First-principles data

Calculations on the etch step (*O)Si(CH3)3 + HF(g) + NH3(g) → (*O)SiF(CH3)2 + CH4(g) + NH3(g) (HF replacing CH3, with NH3 as the proton's relay) on α-cristobalite SiO2(101) with 2.4 OSiMe3 and 2.4 OH per nm² (1.63 nm² cell) with rev-vdW-DF2//r2SCAN+rVV10 (remark: not checked against measurements) yield a joint adsorption energy of both molecules prior to reaction, with negative values for bound states of -1.48 eV, an E_rxn, isolated reactants to isolated products of -1.77 eV, an energy of the separated products relative to the separated reactants, at the most favourable site found of -1.96 eV and a ΔE_rxn (separated reactants → adsorbed products, before desorption) of -2.39 eV.

Calculations on the etch step (*Si)3SiH + H2O(g) + NH3(g) → (*Si)3Si(OH) + H2(g) + NH3(g) (H2O replacing H, with NH3 as the proton's relay) on Si(111) covered by 1 ML H (one per top Si atom) (1.15 nm² cell) with RPBE//r2SCAN+rVV10 (remark: not checked against measurements) yield a joint adsorption energy of both molecules prior to reaction, with negative values for bound states of -0.02 eV, an E_rxn, isolated reactants to isolated products of -0.38 eV, a ΔE_rxn (separated reactants → adsorbed products, before desorption) of -0.38 eV and an energy required to desorb both product molecules into the gas phase of 0.00 eV.

With r2SCAN+rVV10, we obtain for the etch step (*Si)2(*SiH)GeF + HF(g) + H2O(g) → (*Si)2GeF2 + *SiH2 + H2O(g) (HF breaking the Ge-Si dimer bond, with H2O as the proton's relay) on H-terminated Si0.5Ge0.5(100)-(2×1) surface with one H per dimer atom (at a site where one Ge atom starts bonded to F at 1.76, Si at 2.40, Si at 2.41, Si at 2.45 Å, 1.22 nm² cell) (remark: not checked against measurements; one random arrangement of the alloy) a joint adsorption energy of both molecules prior to reaction, with negative values for bound states of -0.99 eV, an E_rxn, isolated reactants to isolated products of -0.77 eV, a ΔE_rxn (separated reactants → adsorbed products, before desorption) of -1.09 eV and an energy to desorb the gaseous product of 0.32 eV.

With RPBE//r2SCAN+rVV10, we obtain for the etch step (*N)3SiF + HF(g) + NH3(g) → (*N)2SiF2 + *NH + NH3(g) (HF breaking the Si-N back bond, with NH3 as the proton's relay) on amorphous Si3N4 with 4.3 NH2 and 4.3 NH per nm² (at the Si that starts bonded to F at 1.61, N at 1.74, N at 1.74 and N at 1.75 Å, whose 1.74 Å bond breaks, 1.16 nm² cell) (remark: not checked against measurements; one patch of a glass that a learned potential made; one site of one small amorphous model; the surface is metastable, as it has a lower form) a simultaneous adsorption energy of both reactant molecules (below zero when bound) of -0.61 eV.

Calculations on the etch step (*Ge)3GeH + H2O(g) + H2O(g) → (*Ge)3Ge(OH) + H2(g) + H2O(g) (H2O replacing H, with a second H2O as the proton's relay) on Ge(111) with a monolayer of H (one on each outermost Ge atom) (1.25 nm² cell) with r2SCAN+rVV10 (remark: not checked against measurements) yield a simultaneous adsorption energy of both reactant molecules (below zero when bound) of -0.54 eV, an E(separated products) − E(separated reactants) of -0.03 eV, a ΔE (separated reactants → adsorbed products) of -0.42 eV and an energy change on desorption of both gaseous product molecules of 0.39 eV.

Calculations on the etch step *Zr + *OH + HF(g) + NH3(g) → *Zr-F + H2O(g) + NH3(g) (HF turning OH into H2O, with NH3 as the proton's relay) on hydroxylated monoclinic ZrO2(-111), with 4.5 bridging OH per nm² (1.33 nm² cell) with HSE06-D3(BJ)//r2SCAN+rVV10 (remark: not checked against measurements) yield a joint adsorption energy of both molecules prior to reaction, with negative values for bound states of -1.98 eV, an E_rxn, isolated reactants to isolated products of -0.53 eV, a ΔE_rxn (separated reactants → adsorbed products, before desorption) of -2.33 eV and an energy required to desorb both product molecules into the gas phase of 1.80 eV.

With r2SCAN+rVV10, we obtain for the etch step (*C)3SiF + HF(g) + H2O(g) → (*C)2SiF2 + *CH + H2O(g) (HF breaking the Si-C back bond, with H2O as the proton's relay) on 4H-SiC(0001), with one H on each top Si atom (0.98 nm² cell) (remark: not checked against measurements; on the hexagonally stacked one of this polytype's two terraces) a simultaneous adsorption energy of both reactant molecules (below zero when bound) of -0.77 eV, an E(separated products) − E(separated reactants) of 0.75 eV, a ΔE (separated reactants → adsorbed products) of 0.57 eV and an E_des of the gaseous product of 0.17 eV.

With ωB97M-V//r2SCAN+rVV10, we obtain for the etch step *Ga + *OH + HF(g) + H2O(g) → *Ga-F + H2O(g) + H2O(g) (HF turning OH into H2O, with H2O as the proton's relay) on GaAs(110), with one OH on each top Ga and one H on each top As (1.35 nm² cell) (remark: not checked against measurements; the surface is metastable, as it has a lower form) a joint adsorption energy of both molecules prior to reaction, with negative values for bound states of -1.23 eV, an E_rxn, isolated reactants to isolated products of -0.07 eV, an energy of the separated products relative to the separated reactants, at the most favourable site found of -0.37 eV and a ΔE_rxn (separated reactants → adsorbed products, before desorption) of -1.49 eV.